Calculated properties

Compound & Space group & Method & Remark & Bulk modulus [GPa] \\
\hline
TaNbSiC3 & P3m1 & hybrid DFT (HSE06) & - & 216 \\
ZnCdNa$_2$P$_2$ & P$\bar{6}$m2, No. 187 & DFT (PBEsol) & - & 40 \\
Al$_6$Cu$_2$Pt$_3$Ru & I4mm, No. 107 & PET-MAD-S 1.6 (machine-learned potential) & - & 144 \\
K2TiO3 & Imm2, no. 44 & PET-MAD-S 1.6 (machine-learned potential) & - & 61 \\
HfPt2S2Se4 & Cm & PET-OMAD-S+D3(BJ) (machine-learned potential) & doubtful: it relaxed to a cell whose proportions differ from the given one's by over 8% & 55 \\
MgScBa & Imma, No. 74 & PET-MAD-S 1.6 (machine-learned potential) & - & 22 \\
TlCs$_4$Br$_5$ & I4, No. 79 & DFT-LDA & - & 22 \\
LuGeBi & Cmcm, No. 63 & DFT (PBEsol) & - & 71 \\